DFT results

formula; system; functional; remark; result
a Si vacancy near the interface of SiO2 on 4H-SiC(1-100); 5.6 Å into the 4H-SiC from interface 2, at a site bonded to 4 C; TASK; "one site in one model; the same calculation in HSE06 missed its lab check"; "effective correlation energy U (charge -2) 0.45 eV; effective correlation energy U (charge -3) 0.54 eV"
V_Al near the interface of coherently strained Al0.25Ga0.75N on GaN(0001); 4.2 Å into Al0.25Ga0.75N off interface 1, where GaN presents its Ga face (0001) to Al0.25Ga0.75N, 4×N coordination; TASK; "one site in one model; the defect moves or rebonds away from this site; a broken-symmetry spin state; the same calculation in HSE06 missed its lab check"; "effective correlation energy U (charge +2) -0.87 eV; effective correlation energy U (charge +1) 0.31 eV"
near-interfacial indium vacancy in the Al2O3/In0.5Ga0.5As(110) system; d = 2.6 Å from interface 2 into In0.5Ga0.5As, bottom (110) face of In0.5Ga0.5As facing Al2O3, 4-fold As coordination; r2SCAN; "one site in one model; the defect moves or rebonds away from this site; includes a wider rearrangement of the stack; not converged with the cell's size; an unsure charge correction; the same calculation in HSE06 missed its lab check"; effective correlation energy U (charge 0) -1.83 eV